formula & space group & case & method & remark & substitution energy [eV] \\
\hline
As3Ge3La10 & P-62m & Ga atom occupying a Ge lattice site, 1/6 substitution & DFT-r2SCAN & - & 0.86 \\
Ge3Se3SnTe & R3m & Cu atom occupying a Sn lattice site, 1/4 substitution & r2SCAN+SOC & doubtful: it includes the strain energy of another functional's geometry & 0.36 \\
Ag4Zn & C2/m & Au atom occupying an Ag lattice site (next to 8 Ag and 4 Zn), 1/28 substitution & N12 & doubtful: it includes the strain energy of another functional's geometry & -0.28 \\
MnSn2 & I4/mcm & Be substituting for Sn, 1 in 16 & DFT-PBEsol & doubtful & 1.27 \\
AuCu2InSn4 & P-3m1 & Pd atom occupying a Cu lattice site, 1/8 substitution & SCAN & doubtful: it includes the strain energy of another functional's geometry & -1.13 \\
Sc2Ir & Fd-3m & Ti substituting for Sc (6-fold site), 1 in 16 & TPSS & doubtful: it includes the strain energy of another functional's geometry & -0.24 \\
Ta3W4Mo & P4/mmm & Bi substituting for Ta (site 2 of 2), 1 in 12 & MS1 & doubtful: it includes the strain energy of another functional's geometry & 3.59 \\
Cu3S4Sb & Pmn21 & I atom occupying a S lattice site (site 3 of 3), 1/16 substitution & DFT-HSE06 & - & 1.13 \\
ScRuGa3 & Pm-3m & Cd substituting for Ga (14-fold site), 1 in 18 & PET-MAD-S 1.6 (machine-learned potential) & - & 0.25 \\
InNa2S4Tl & P2/m & Hg atom occupying a Tl lattice site, 1/4 substitution & PET-OMat-S (machine-learned potential) & - & 0.96 \\
MgS7Zn6 & R3m & Cl atom occupying a S lattice site (site 7 of 7), 1/21 substitution & DFT-PBEsol & - & 1.53 \\
IrNiTaZn & I-4m2 & Fe atom occupying an Ir lattice site, 1/8 substitution & DFT-r2SCAN & - & 1.72 \\
MgSc4Zr & P4/mmm & Nb atom occupying a Sc lattice site (next to 8 Sc and 4 Zr), 1/16 substitution & r2SCAN+SOC & - & 0.28 \\
calcium iridate (CaIrO3) & P6322 & Pt atom occupying an Ir lattice site, 1/6 substitution & r2SCAN+rVV10 & - & 0.57 \\
TaIr & Pmma & Au substituting for Ir (site 1 of 2), 1 in 12 & optB86b-vdW & doubtful: it includes the strain energy of another functional's geometry & 1.17 \\
Ag2MgZn & Fm-3m & Cd atom occupying a Mg lattice site, 1/8 substitution & r2SCAN+rVV10+SOC & - & 0.46 \\
K2Mg2AsBi & P4mm & Cu substituting for Mg, 1 in 8 & DFT-PBEsol & - & 1.67 \\
Cu6O8Zn & I4/mmm & P atom occupying an O lattice site, 1/16 substitution & DFT-PBEsol & - & 2.40 \\
NbS2Se2W & P3m1 & I atom occupying a Se lattice site (site 3 of 4), 1/16 substitution & SevenNet-0 (machine-learned potential) & doubtful: it includes the strain energy of another functional's geometry & 0.44 \\
tetragonal BTO & - & Ca atom occupying a Ba lattice site, 1/8 substitution & r2SCAN+rVV10 & doubtful: it includes the strain energy of another functional's geometry & 0.37 \\
hexagonal zirconium monoxide & P-62m & Rh atom occupying a Zr lattice site (6-fold site), 1/18 substitution & SCAN+rVV10 & doubtful: it includes the strain energy of another functional's geometry & 5.33 \\
As8Se3 & R-3m & Cl atom occupying a Se lattice site (6-fold site), 1/12 substitution & mBEEF & doubtful: it includes the strain energy of another functional's geometry & 0.06 \\
Al4MnPd3 & P4/mmm & Re atom occupying a Mn lattice site, 1/4 substitution & MACE-MPA-0 (machine-learned potential) & - & 0.18 \\
Si3Zr5 & Fmmm & Al atom occupying a Si lattice site (9-fold site), 1/12 substitution & PET-OMat-S (machine-learned potential) & - & 1.49 \\